{"formula": "gas-phase DEA reaction ZrHCl3 + e⁻ → ZrHCl2⁻ + Cl", "xc": "r2SCAN-D4//ωB97X-D3(BJ)", "remark": "not checked against measurements; a ground state's spin is unsure", "thermodynamic energy threshold E_thr at 0 K [eV]": 3.80}
{"formula": "gas-phase reaction HfCl4 + Si(OH)(NH2)3 → Hf(OSi(NH2)3)Cl3 + HCl", "case": "second reactant: a molecular model of a silanol on nitride; surface modeled: silicon nitride", "xc": "ωB97X-D3(BJ)", "remark": "the new group bends back onto the metal, which a surface may not allow", "ΔSr(T = 298 K, P = 1 bar) [J/(mol K)]": -33.4, "ΔZPE_rxn [kJ mol⁻¹]": -6.7}
{"formula": "CH3CHO adsorbed on Rh(111)", "xc": "r2SCAN+rVV10//rev-vdW-DF2", "remark": "the same calculation in rev-vdW-DF2 missed its lab check; some starts fell apart, so it may be short-lived; the slab's lower magnetic state isn't used", "energy of adsorption (negative = exothermic) [eV]": -1.28, "formation energy (gas-phase references: CH4, H2O, H2) [eV]": 1.60}
{"formula": "reaction Ti(NH2)CpCl3* → Ti(HCl)Cp(NH)Cl2* on N/Ti-terminated TiN(100)", "xc": "harmonic transition-state theory on optB88-vdW//rev-vdW-DF2", "remark": "the same calculation in rev-vdW-DF2 missed its lab check on barriers; no saddle, and the path may rise further; a reactant or product has no intact minimum", "lg(k_fwd/s⁻¹) at 200 °C": -10.1, "lg(k_fwd/s⁻¹) at 300 °C": -5.9, "lg(k_fwd/s⁻¹) at 400 °C": -2.9}
{"formula": "OH-terminated amorphous SiO2 (4.1 OH nm⁻²)", "case": "band of the antisymmetric C-H stretch of CH3 bonded to Si (6 modes per cell) at the reacting site after the step O-H* + SiMe3(OEt) → O-SiMe3* + EtOH, 1.5 nm² cell", "xc": "r2SCAN+rVV10", "remark": "one small patch, and a learned potential made the glass; the product may have lower forms", "average length of the stretching bonds [Å]": 1.094, "Cartesian harmonic force constant k coupling the two atoms along their bond [eV/Å²]": 30.1}
{"formula": "CH2CHCHCH2 adlayer on the Ru(10-15) surface", "case": "1.35 nm² cell", "xc": "optB88-vdW//rev-vdW-DF2", "remark": "at best metastable in rev-vdW-DF2; a forced packing, past saturation", "average E_ads at 5.2 adsorbates/nm², negative for exothermic adsorption [eV]": -1.12}
{"formula": "bare W(110) versus amorphous Si3N4 with 4.3 NH2 and 4.3 NH per nm²", "case": "initial uptake of Hf(NO3)4 with no inhibitor, precursor at 10 Pa", "xc": "transition-state theory on r2SCAN+rVV10 (no better than guessing on published processes)", "remark": "this method missed its lab check on sticking probabilities; first steps on ideal surfaces, not a film's selectivity; one patch of a glass that a learned potential made; the slab has a lower form; this approach missed its lab check on selectivity; uptake on Si3N4 may be too high; uptake on W(110) may be too high", "log10 of the uptake rate ratio of W(110) to Si3N4 at 150 °C": 0.0, "log10 of the uptake rate ratio of W(110) to Si3N4 at 250 °C": 0.7, "log10 of the uptake rate ratio of W(110) to Si3N4 at 350 °C": 1.7}
{"formula": "gas-phase reaction InMe2(NHiPr) → InHMe2 + HN=CMe2", "xc": "CCSD(T)//PBE0-D3(BJ)", "remark": "not checked against measurements", "ΔH‡_298K for a single step [kJ mol⁻¹]": 121.0}
{"formula": "wurtzite AlN", "sg": "P63mc", "case": "hydrogen in an interstitial position next to magnesium replacing aluminum (H_i–Mg_Al), in its lowest form at each charge", "xc": "HSEsol", "remark": "the pair may not be bound; not checked against measurements", "relaxation volume ΔV_rel of the -2 charge state, Fermi energy at the valence band edge [Å^3]": 9.0, "relaxation volume ΔV_rel of the -2 charge state, Fermi energy at the conduction band edge [Å^3]": -4.6, "biaxial strain coefficient of the formation energy ((001) plane, tensile strain positive) in charge state -2, Fermi energy at the valence-band maximum [meV/%]": -371, "minimum ∂E_form/∂ε over orientations, uniaxial tension along [100] with lateral relaxation, charge state -2, Fermi level at Ev [meV/%]": -135, "formation energy change per unit tensile strain under [100] uniaxial stress, highest value over orientations, q = -2, EF at the valence band maximum [meV/%]": -128}
{"formula": "isolated Mo adatom on Mo(110) with in-surface Cr at a concentration of 1/4 ML", "xc": "r2SCAN+rVV10", "remark": "this method missed its lab check on metal adatoms; the added element's arrangement is assumed", "energy change on adsorbing an isolated atom on the surface (negative if bound) [eV]": -4.873}
{"formula": "amorphous InGaZnO4 quenched at 270 K/ps", "case": "O atom (bonded to 1 In, 1 Ga and 2 Zn; to 1 Ga and 2 Zn without the defect; 2.69 Å from the defect) at interstitial H (charge -1; as H on metal; nearest metals Zn at 1.6 Å, In at 1.9 Å, Zn at 2.9 Å, In at 3.1 Å and Ga at 3.2 Å)", "xc": "HSE06 on r2SCAN geometries", "remark": "such values missed their lab check; a learned potential made the glass; usually not the lowest form at this charge", "nuclear quadrupole coupling constant C_Q of ¹⁷O [MHz]": -4.46}
{"formula": "aqueous cleavage of the B-N bond of B(OH)2-NHB(NH2)2 (a cluster model of boron nitride) by HF2⁻", "case": "3 further explicit waters, etchant at 1 mol/L, associative path", "xc": "LC-ωPBE-D3(BJ)/SMD//B3LYP-D4", "remark": "this method missed its lab check", "Gibbs energy ΔG of the post-reactive complex relative to the reactants at infinite separation (25 °C) [kJ mol⁻¹]": -7.4}
{"formula": "amorphous Ga-Zn oxide (Ga:Zn = 1:5)", "case": "Zn atom (bonded to 3 O at 1.85 to 1.98 Å), defect-free, quenched sample 2", "xc": "r2SCAN with semicore states", "remark": "such values missed their lab check; a learned potential made the glass", "⁶⁷Zn quadrupole coupling constant (C_Q) [MHz]": 51.2}
{"formula": "gaseous IrBr4⁻", "case": "anion of: iridium tetrabromide", "xc": "ωB97M-V//ωB97X-D3(BJ)", "spin multiplicity of the ground state": 3}
{"formula": "B–O bond cleavage in B(OH)2-OSi(OH)3 (a borosilicate glass cluster model) by H2F3⁻ in aqueous solution", "case": "3 further explicit waters, etchant at 1 mol/L, associative path", "xc": "ωB97M-V/SMD//B3LYP-D4", "remark": "this method missed its lab check", "product complex (PC) electronic energy relative to infinitely separated reactants [kJ mol⁻¹]": -90.5}
{"formula": "the reaction CH3CC* → CH2CC* + H* on Si-terminated tetragonal MoSi2(112)", "xc": "RPBE//rev-vdW-DF2", "remark": "not checked against measurements; the surface itself rearranges", "reaction energy with each species adsorbed separately [eV]": 0.40}